DFT results

* monoclinic ZrO$_2$ in P2$_1$/c, carbon substituting for oxygen paired with silicon substituting for zirconium (CO–SiZr), charge +1, spin 1/2, on the O site with 4 Zr at a mean 2.21 Å, about C1 symmetry, nucleus: O with 3 Zr at 2.06 to 2.18 Å, 2.86 Å from the atom with the most spin: r2SCAN on HSE06 geometries (remark: this charge is never the stable one; in a test radical the isotropic part was over 25% off the all-electron value) a$_{iso}$(¹⁷O) -7.28 MHz, electron–nuclear dipolar coupling constant T for ¹⁷O (A∥ = A$_{iso}$ + 2T) -1.68 MHz
* beta-Ga2O3 in C2/m, Zn on Ga's site next to a vacancy of O, charge 0, spin 1/2, on the O site with 3 Ga at a mean 1.91 Å and the Ga site with 6 O at a mean 2.00 Å, about C1 symmetry, nucleus: O with 4 Ga at 1.88 to 2.07 Å, 1.88 Å from the atom with the most spin: DD-PBE0 on HSE06 geometries (remark: this charge is never the stable one) a$_{iso}$(¹⁷O) -36.3 MHz, electron–nuclear dipolar coupling constant T for ¹⁷O (A∥ = A$_{iso}$ + 2T) -6.74 MHz, ¹⁷O nuclear quadrupole coupling e²Qq/h -2.46 MHz, net spin within the atom's Voronoi cell 0.041 electrons
* alpha-quartz SiO$_2$, potassium interstitial defect ($\mathrm{K_{i}}$), charge 0, spin 1/2, about C1 symmetry, nucleus: O with 2 Si at 1.60 to 1.75 Å and 1 K at 2.76 Å, 1.75 Å from the atom with the most spin: PBEsol on HSE06 geometries (remark: this charge is never the stable one) a$_{iso}$(¹⁷O) -111 MHz, electron–nuclear dipolar coupling constant T for ¹⁷O (A∥ = A$_{iso}$ + 2T) -17.5 MHz, ¹⁷O nuclear quadrupole coupling e²Qq/h -3.76 MHz, net spin within the atom's Voronoi cell 0.129 electrons
* rutile GeO$_2$, aluminum substituting for germanium paired with silicon substituting for germanium (AlGe–SiGe), charge 0, spin 1/2, about Cs symmetry, nucleus: O with 2 Ge at 1.85 to 1.87 Å and 1 Al at 1.91 Å, 2.7 Å from the atom with the most spin, mean of 2 alike: r2SCAN on HSE06 geometries (remark: in a test radical the isotropic part was over 25% off the all-electron value) a$_{iso}$(¹⁷O) -5.51 MHz, electron–nuclear dipolar coupling constant T for ¹⁷O (A∥ = A$_{iso}$ + 2T) -6.55 MHz
* HfZrO4 in Pc, Rh on Hf's site, polar orthorhombic phase, Hf and Zr in alternate (001) planes, charge +1, spin 1, about C1 symmetry, nucleus: O with 1 Rh at 1.80 Å, 1 Hf at 2.48 Å and 1 Zr at 2.51 Å, 1.8 Å from the atom with the most spin: PBEsol on HSE06 geometries a$_{iso}$(¹⁷O) -10.9 MHz, electron–nuclear dipolar coupling constant T for ¹⁷O (A∥ = A$_{iso}$ + 2T) 21.3 MHz, ¹⁷O nuclear quadrupole coupling e²Qq/h 1.88 MHz, net spin within the atom's Voronoi cell 0.555 electrons
* alpha-Al$_2$O$_3$, nickel interstitial defect ($\mathrm{Ni_{i}}$), charge +1, spin 1/2, about Ci symmetry, nucleus: O with 4 Al at 1.87 to 2.04 Å and 1 Ni at 2.13 Å, 2.13 Å from the atom with the most spin, mean of 2 alike: DD-PBE0 on HSE06 geometries a$_{iso}$(¹⁷O) 6.32 MHz, electron–nuclear dipolar coupling constant T for ¹⁷O (A∥ = A$_{iso}$ + 2T) -0.74 MHz, ¹⁷O nuclear quadrupole coupling e²Qq/h 1.92 MHz, net spin within the atom's Voronoi cell -0.006 electrons
* HfSiO$_4$ in I4$_1$/amd, fluorine substituting for oxygen paired with titanium substituting for hafnium (FO–TiHf), charge -1, spin 1, about Cs symmetry, nucleus: O with 1 Si at 1.61 Å, 1 Hf at 2.13 Å and 1 Ti at 2.26 Å, 2.26 Å from the atom with the most spin: DFT-HSE06 a$_{iso}$(¹⁷O) 3.77 MHz, electron–nuclear dipolar coupling constant T for ¹⁷O (A∥ = A$_{iso}$ + 2T) 0.16 MHz, ¹⁷O nuclear quadrupole coupling e²Qq/h -3.02 MHz, η 0.84, net spin within the atom's Voronoi cell 0.028 electrons, PAW-sphere s spin population of the atom -0.001 electrons
* rutile TiO$_2$ in P4$_2$/mnm, osmium substituting for titanium (OsTi), charge +2, spin 1, about C2h symmetry, nucleus: O with 1 Os at 1.90 Å and 2 Ti at 2.07 Å, 1.9 Å from the atom with the most spin, mean of 2 alike: PBEsol on HSE06 geometries a$_{iso}$(¹⁷O) 0.47 MHz, electron–nuclear dipolar coupling constant T for ¹⁷O (A∥ = A$_{iso}$ + 2T) -5.12 MHz, ¹⁷O nuclear quadrupole coupling e²Qq/h -2.75 MHz, net spin within the atom's Voronoi cell 0.063 electrons
* monoclinic HfO$_2$ in P2$_1$/c, carbon substituting for oxygen paired with tin substituting for hafnium (CO–SnHf), charge +1, spin 1/2, on the O site with 3 Hf at a mean 2.08 Å, about C1 symmetry, nucleus: O with 3 Hf at 2.10 to 2.16 Å, 2.72 Å from the atom with the most spin: PBEsol on HSE06 geometries (remark: this charge is never the stable one) a$_{iso}$(¹⁷O) -10.2 MHz, electron–nuclear dipolar coupling constant T for ¹⁷O (A∥ = A$_{iso}$ + 2T) -6.00 MHz, ¹⁷O nuclear quadrupole coupling e²Qq/h 0.99 MHz, net spin within the atom's Voronoi cell 0.041 electrons
* tetragonal SrTiO$_3$, osmium substituting for titanium (OsTi), charge -1, spin 1/2, about C4h symmetry, nucleus: O with 2 Ti at 1.93 to 1.99 Å and 2 Sr at 2.68 to 2.69 Å, 4.46 Å from the atom with the most spin, mean of 4 alike: DFT-HSE06 (remark: some of the distortion may be the host's own) a$_{iso}$(¹⁷O) -0.53 MHz, electron–nuclear dipolar coupling constant T for ¹⁷O (A∥ = A$_{iso}$ + 2T) -0.59 MHz, ¹⁷O nuclear quadrupole coupling e²Qq/h -1.11 MHz, η 0.09, net spin within the atom's Voronoi cell 0.003 electrons, N$_p$↑ − N$_p$↓ in the atom's PAW sphere 0.002 electrons
* zincite (ZnO), silver substituting for zinc paired with sulfur substituting for oxygen (AgZn–SO), charge 0, spin 1/2, about C3v symmetry, nucleus: O with 4 Zn at 1.96 to 1.98 Å, 5.41 Å from the atom with the most spin, mean of 3 alike: DD-PBE0 on HSE06 geometries a$_{iso}$(¹⁷O) -6.36 MHz, electron–nuclear dipolar coupling constant T for ¹⁷O (A∥ = A$_{iso}$ + 2T) -2.52 MHz, ¹⁷O nuclear quadrupole coupling e²Qq/h -0.57 MHz, net spin within the atom's Voronoi cell 0.015 electrons
* hexagonal La$_2$O$_3$ in P$\bar{3}$m1, fluorine substituting for oxygen paired with strontium substituting for lanthanum (FO–SrLa), charge +1, spin 1/2, on the O site with 6 La at a mean 2.73 Å, about C1 symmetry, nucleus: O with 4 La at 2.36 to 2.52 Å, 2.98 Å from the atom with the most spin: DD-PBE0 on HSE06 geometries (remark: a lower, rearranged state exists) a$_{iso}$(¹⁷O) -5.94 MHz, electron–nuclear dipolar coupling constant T for ¹⁷O (A∥ = A$_{iso}$ + 2T) -9.25 MHz, ¹⁷O nuclear quadrupole coupling e²Qq/h -1.52 MHz, net spin within the atom's Voronoi cell 0.053 electrons
* bixbyite Y$_2$O$_3$, nitrogen substituting for oxygen paired with the yttrium vacancy (NO–VY), charge -1, spin 1/2, on the Y site with 6 O at a mean 2.28 Å, about C1 symmetry, nucleus: O with 1 N at 1.38 Å and 2 Y at 2.37 to 2.44 Å, 1.38 Å from the atom with the most spin: PBEsol on HSE06 geometries (remark: this charge is never the stable one) a$_{iso}$(¹⁷O) -10.9 MHz, electron–nuclear dipolar coupling constant T for ¹⁷O (A∥ = A$_{iso}$ + 2T) -38.5 MHz, ¹⁷O nuclear quadrupole coupling e²Qq/h -10.6 MHz, net spin within the atom's Voronoi cell 0.231 electrons
* B1 MgO, boron substituting for magnesium paired with boron substituting for magnesium (BMg–BMg), charge -1, spin 1/2, about C2v symmetry, nucleus: O with 1 B at 1.50 Å and 5 Mg at 2.10 to 2.24 Å, 1.5 Å from the atom with the most spin, mean of 2 alike: r2SCAN on HSE06 geometries (remark: in a test radical the isotropic part was over 25% off the all-electron value) a$_{iso}$(¹⁷O) -7.82 MHz, electron–nuclear dipolar coupling constant T for ¹⁷O (A∥ = A$_{iso}$ + 2T) -5.85 MHz
* zircon-type ZrSiO$_4$, lanthanum substituting for zirconium paired with the oxygen vacancy (LaZr–VO), charge -2, spin 1/2, about Cs symmetry, nucleus: O with 1 Si at 1.72 Å and 2 Zr at 2.08 to 2.21 Å, 4.37 Å from the atom with the most spin, mean of 2 alike: DD-PBE0 on HSE06 geometries a$_{iso}$(¹⁷O) -21.8 MHz, electron–nuclear dipolar coupling constant T for ¹⁷O (A∥ = A$_{iso}$ + 2T) -1.91 MHz, net spin within the atom's Voronoi cell 0.016 electrons
* h-BN in P6$_3$/mmc, magnesium substituting for boron paired with oxygen substituting for nitrogen (MgB–ON), at the measured lattice, charge +1, spin 1/2, about Cs symmetry, nucleus: O with 2 B at 1.41 Å and 1 Mg at 1.95 Å, part of the defect, 2.78 Å from the atom with the most spin: DD-PBE0 on HSE06 geometries a$_{iso}$(¹⁷O) 5.53 MHz, electron–nuclear dipolar coupling constant T for ¹⁷O (A∥ = A$_{iso}$ + 2T) 0.28 MHz, ¹⁷O nuclear quadrupole coupling e²Qq/h -5.48 MHz, net spin within the atom's Voronoi cell 0.000 electrons